Simulation summary

Compound & Symmetry & Functional & Wavelength (dip in reflectance) [nm] & Reflectance (dip in reflectance) [%] \\
\hline
Cu$_{4}$F$_{12}$Sr & Im$\bar{3}$ & r2SCAN meta-GGA & 650 & 20 \\
Sr3P & R-3m & r²SCAN+rVV10 & 440 & 18 \\
RhScY & P2$_{1}$/m & r2SCAN meta-GGA & 570 & 41 \\
Mg$_{4}$Pd$_{15}$Sc & P4/mmm & r2SCAN meta-GGA & 650 & 53 \\
AlCuGa$_{2}$Ir$_{2}$Zr$_{3}$ & Amm2 & r2SCAN meta-GGA & 390 & 47 \\
AgGe$_{2}$PdSr & I$\bar{4}$m2 & r2SCAN meta-GGA & 500 & 34 \\
BaYCuSi3 & Fmmm & r2SCAN meta-GGA & 580 & 42 \\
CaPd$_{4}$Sc$_{2}$Zn & R$\bar{3}$m & r2SCAN meta-GGA & 420 & 36 \\
YRh2Al & Fm-3m & r2SCAN meta-GGA & 570 & 31 \\
Sc5PdAu4 & P4/mmm & r2SCAN meta-GGA & 500 & 23 \\
Ni2B & I4/mcm & r2SCAN meta-GGA & 580 & 53 \\
In5GaSn4 & P4/mmm & r2SCAN meta-GGA & 540 & 82 \\